A (11-20)-oriented surface of rhombohedral LiNbO3 (R3c, No. 161) (7.6 Å film) was studied in DFT (PBEsol), where its ionization potential equals 7.3 eV.
Ge1 Si1 W1 (I4mm, No. 107) was studied in DFT (PBEsol), where its lattice constant a equals 3.255 Å and its lattice constant c equals 8.009 Å.
Within DFT (PBEsol), a (11-20)-oriented surface of In3 N1 P2 (P3m1, No. 156) (3.9 Å film) is found to have a surface energy of 0.5 J/m².
A (0001)-oriented surface of O3 Sc2 (R-3c, No. 167) (7.1 Å film) was studied in DFT (PBEsol), where its electron affinity equals 3.6 eV.
As1 Mo1 P1 (Cm, No. 8) was studied in PET-MAD-S 1.6 (machine-learned potential), where its transverse speed of sound in a polycrystal equals 3.656 km/s and its elastic Debye temperature equals 478.1 K.
A (110)-oriented surface of Mo2 W5 (C2/m, No. 12) (8.6 Å film) was studied in vdW-DF-C09, where its density of states within about 0.2 eV of the Fermi level equals 0.842 states/eV per atom.
Within DFT (PBE), K1 Nb1 S3 (R3m, No. 160) is found to have a volume of 24 Å³ per atom.
Within DFT (PBE), Na1 O3 Pd2 (R-3m, No. 166) is found to have a formation energy of -0.7 eV per atom.